DFT results

Task: estimate the DFT-PBEsol result for MgCu2Si2 [I4/mmm].
Answer: shear modulus 27 GPa and E 75 GPa

Task: estimate the DFT-r2SCAN result for Ni$_{15}$O$_{14}$ [C2/m].
Answer: cell volume per atom 9.2 A^3/atom

Task: estimate the r2SCAN+rVV10 result for NiMn3O8·4H2O [P-1].
Answer: calculated bandgap energy 1.20 eV

Task: estimate the r2SCAN+U+rVV10 result for the (001) facet of Co$_5$K$_3$O$_{10}$ [C222$_1$].
Answer: surface energy σ 0.79 J/m²

Task: estimate the r2SCAN+rVV10 result for Zn$_2$Pt$_2$Cs [I4/mmm].
Answer: cell volume per atom 21.1 A^3/atom

Task: estimate the DFT-HSE06 result for Nb$_4$LaKO$_{12}$ [Pmn2$_1$].
Answer: calculated minimum vertical gap between the valence and conduction bands 4.20 eV

Q: What does DFT-r2SCAN give for InAl3N4 [Pmn21]?
A: The calculated density is 4.54 g/cc, the decomposition energy (negative if stable) is 23 meV atom⁻¹ and the cohesive energy is 5.27 eV per atom.

Task: estimate the DFT-r2SCAN result for the (013) facet of Pt$_2$Ti [Immm].
Answer: electron work function 4.82 eV